Calculated properties

Calculations on the (100) surface plane of CoRuGeSi (P21) (4.6 Å film) with r²SCAN yield a total magnetic moment per atom of 0.29 Bohr magnetons per atom. Calculations on the (11-20) surface of LiAlS2 (P3m1) (11.3 Å film) with PBEsol yield a surface energy of 0.30 J/m². Calculations on GaFe3N (Pm-3m) with PBE (remark: doubtful) yield an average volume per atom of 10.3 Å^3/atom. With PBE+D3(BJ), we obtain for a neutral Sb-site vacancy (VSb) (next to 2 Se and 4 Te) in ordered Sb2Se0.5Te2.5 (P-1) (30-atom cell) a mean radial shift ⟨Δr⟩ of the defect's first neighbours (negative if inward) of -0.027 angstrom and a largest displacement magnitude among host-lattice atoms of 0.319 angstrom. Calculations on a Bi-for-Sn substitution (BiSn) (site 1 of 2) in ordered KSn0.5Ge0.5Sb (P3m1) (1 in 8) with r²SCAN yield a ΔE_sub of 0.68 eV. Calculations on a sheet of SnPbO2 (P4mm) (1 layer) with r²SCAN (remark: doubtful) yield an EA of 3.07 eV. With PBE, we obtain for Ti4InC2Sb (P-6m2) a ΔEf of -0.72 eV atom⁻¹. Calculations on a sheet of GaIn2Al3Te3Se3 with PET-OMat-S (machine-learned potential) yield a mixing energy relative to isostructural In5GaTe3Se3 and Al5GaTe3Se3 sheets of -15.22 meV/atom. Calculations on SiGe4C (Cm) with AM05 yield a ΔEf of 0.39 eV atom⁻¹. With MACE-MPA-0 (machine-learned potential), we obtain for AgNa2LiO2 (C2/c) a ΔEf of -1.11 eV atom⁻¹. Calculations on a neutral F interstitial in VF2 (P42/mnm) (under +0.5% of biaxial strain in the (001) plane, 24-atom cell, F-rich) with PBEsol yield a formation energy of -3.14 eV. With PET-OMAD-S (machine-learned potential), we obtain for a neutral O vacancy (4-fold site) in monoclinic ZrO2 (P21/c) (24-atom cell, Zr-rich) a formation energy of 1.35 eV. With LAK, we obtain for a sheet of BiSb3S3Te3 (remark: doubtful) an EA of 4.40 eV. With r²SCAN, we obtain for a Ti-for-vanadium substitution (Ti_V) in VMnO4 (Cmmm) (25% Ti) (remark: doubtful) a DOS near EF (about ±0.4 eV) of 0.196 states/eV per atom and a spin polarization near the Fermi level of 85.79 %. Calculations on a neutral native In interstitial (In_i) in AlInO3 (R3m) (35-atom cell) with r²SCAN yield a largest local magnetic moment (spin contribution) of 0.065 μB. With SCAN, we obtain for a Ti-for-Ta substitution (TiTa) in ordered Ta0.5Nb0.5C (P4/mmm) (25% Ti) a DOS near EF (about ±0.4 eV) of 0.329 states/eV per atom. Calculations on the (010) surface plane of LiBC5 (Amm2) (11.5 Å film) with PET-OMAD-S (machine-learned potential) yield a surface energy of 3.60 J/m². Calculations on Pb3ZrHfTiO9 (Pm) with PBEsol (remark: doubtful) yield an electron band mass of 2.24 m_0. Calculations on Sn4As3 (R-3m) with PBE+D3(BJ) (remark: doubtful) yield a DOS near EF (about ±0.2 eV) of 0.345 states/eV per atom. Calculations on a neutral Ir-on-Ti antisite in TiIrO4 (I-4m2) (30-atom cell, from the pure elements) with PBE yield a formation energy of 7.29 eV. With BLYP, we obtain for Lu substituting for La in LaBC (I4mm) (1 in 8) a DOS near EF (about ±0.4 eV) of 0.226 states/eV per atom. Calculations on the (001) surface plane of Al5Co (P2/m) (19.4 Å film) with PET-OMat-S (machine-learned potential) yield a surface energy of 0.79 J/m². Calculations on a S-for-N substitution (SN) (site 1 of 2) in Hf2CN (P2/m) (1 in 6) with PBEsol yield a DOS near EF (about ±0.4 eV) of 0.251 states/eV per atom. Calculations on FeTa3 (Fm-3m) with r²SCAN yield an average volume per atom of 16.0 Å^3/atom. Calculations on RhSb2Se8 (P-1) with PBEsol yield an average volume per atom of 23.3 Å^3/atom. Calculations on the (001) surface of galena (PbS) (Fm-3m) (18.0 Å film) with HSE06 yield an ionization potential (IP) of 4.86 eV. When PbS (Fm-3m) is measured, the ionisation energy is 5 eV (photoemission threshold). With r²SCAN+rVV10, we obtain for a (001) film of HfLa2BaO6 (about 9 Å thick (on the ordered crystal's own axes), with Y for the outermost La) an EA of 1.26 eV. Calculations on a Cl-for-Te substitution (ClTe) in rocksalt lanthanum monotelluride (1 in 16) with r²SCAN yield a ΔE_sub of 0.47 eV. With PBE+D3, we obtain for the (001) surface plane of fcc gold (6.1 Å film) (remark: doubtful: it includes the strain energy of another functional's geometry) a surface energy of 2.02 J/m². Measurements on Au (Fm-3m) find a mean surface energy of 1.4 J/m² (solid-vapor). With PBEsol, we obtain for the (11-20) surface of InGa3C3 (P-6m2) (3.4 Å film) a calculated bandgap energy of 0.45 eV. With PET-MAD-S 1.6 (machine-learned potential), we obtain for neutral Au on the Pb site (AuPb) in PbAu2P2 (Cmcm) (30-atom cell, from the pure elements) a formation energy of 0.38 eV. Calculations on a neutral O vacancy (site 2 of 3) in WTi3O8 (Cmmm) (24-atom cell) with HSE06 yield a total magnetization of the cell of 4 μB and a largest local magnetic moment (spin contribution) of 0.482 μB.